DFT results

compound, symmetry, theory, result
Ni6Sb2O11, P-1, r2SCAN+U, mass density 6.14 g/cm3
LiSb3O4Br2, Amm2, r2SCAN, mass density 5.61 g/cm3; decomposition energy (negative if stable) 20 meV/atom; cohesion energy 3.71 eV per atom
NiPt4Ga3, Pbam, PBE, mass density 14.77 g/cm3; cohesion energy 4.86 eV per atom; DOS at E_F 0.37 per eV per atom
UAsN, P4/nmm, r2SCAN+rVV10, mass density 9.90 g/cm3; decomposition energy (negative if stable) 5 meV/atom; cohesion energy 5.93 eV per atom; DOS at E_F 0.83 per eV per atom
ZnVP2O7, P21/c, r2SCAN+U, mass density 3.90 g/cm3; decomposition energy (negative if stable) 14 meV/atom
LiNbWO6, P-421m, r2SCAN, mass density 6.20 g/cm3; decomposition energy (negative if stable) -1 meV/atom; cohesion energy 6.25 eV per atom
Ti5Si3O, P63/mcm, r2SCAN, mass density 4.64 g/cm3; decomposition energy (negative if stable) -54 meV/atom; cohesion energy 5.79 eV per atom; DOS at E_F 0.53 per eV per atom
Sc4SiSb2, I4/mcm, PBE, mass density 4.67 g/cm3; cohesion energy 4.57 eV per atom; DOS at E_F 1.19 per eV per atom